{"formula": "one N atom replacing one O atom in amorphous In-Zn oxide (In:Zn atomic ratio 2:1)", "xc": "DD-PBE0", "remark": "a learned potential made the glass; not checked against measurements, and a related check on crystals missed; a single hole may be bound too weakly", "standard deviation among sites of the thermodynamic charge transition level (+1/0) [eV]": 0.47, "standard deviation among sites of the thermodynamic charge transition level (0/-1) [eV]": 0.29, "standard deviation over sites of the (+1/0) transition level above the valence band maximum [eV]": 0.45, "standard deviation over sites of the (0/-1) transition level above the valence band maximum [eV]": 0.29}
{"formula": "an O vacancy holding one H in amorphous InGaZnO4 of low density (4.75 g/cm³)", "xc": "HSE06", "remark": "a learned potential made the glass; not checked against measurements; the RPA puts such levels lower in energy; some of its traps are shallow in r2SCAN, and may ionise in a larger cell", "standard deviation among sites of the thermodynamic charge transition level (+1/-1) [eV]": 0.26, "SD of the (+1/-1) CTL over sites, with any downhill hop taken in both charge states [eV]": 0.26}
{"formula": "interstitial H in amorphous In-Zn oxide (In:Zn = 5:1)", "xc": "r2SCAN", "remark": "a learned potential made the glass; not checked against measurements; the RPA puts such levels lower in energy; some of its traps are shallow in r2SCAN, and may ionise in a larger cell", "standard deviation among sites of the thermodynamic charge transition level (+1/-1) [eV]": 0.22, "SD of the (+1/-1) CTL over sites, with any downhill hop taken in both charge states [eV]": 0.21}
{"formula": "substitutional N at the O site in a-InGaZnO with In:Ga:Zn = 5:1:6", "xc": "HSE06", "remark": "a learned potential made the glass; not checked against measurements, and a related check on crystals missed", "standard deviation among sites of the thermodynamic charge transition level (+1/-1) [eV]": 0.31, "standard deviation over sites of the (+1/-1) transition level above the valence band maximum [eV]": 0.31}
{"formula": "hydrogen interstitial (H_i) in a-In-Ga-Zn-O with In:Ga:Zn = 1:1:4", "xc": "HSE06 (relaxed in HSE06)", "remark": "a learned potential made the glass; not checked against measurements; the RPA puts such levels lower in energy; some of its traps are shallow in r2SCAN, and may ionise in a larger cell", "standard deviation among sites of the thermodynamic charge transition level (+1/-1) [eV]": 0.21, "SD of the (+1/-1) CTL over sites, with any downhill hop taken in both charge states [eV]": 0.23}